Computed values

| Formula | Method | Remark | Singlet–triplet gap (ES − ET) [kJ/mol] |
|---|---|---|---|
| gaseous RhHCl3F | PBE0-D3(BJ)//ωB97X-D3(BJ) | the singlet is spin-contaminated, so the true gap may be twice this; a species has a lower, rearranged form | 6.3 |